Simulation summary

Formula & System & Theory & Remark & Arrhenius activation energy for product desorption into the gas phase at 250 °C [eV] & lg(A/s⁻¹), desorption of the gaseous product, T = 250 °C & Decadic logarithm of the rate constant for release of the gaseous product from the surface in s⁻¹ at 250 °C \\
\hline
methylated amorphous SiO2 with 2.8 Si-CH3/nm² and 1.4 OH/nm² (model of SiOCH) & reaction O-H* + MoCl5 → O-MoCl4* + HCl, 1.45 nm² supercell, gas pressure 10 Pa & transition-state theory on r2SCAN+rVV10 & not checked against measurements; one patch of a glass that a learned potential made; the slab may have a lower form & 0.20 & 14.0 & 12.1 \\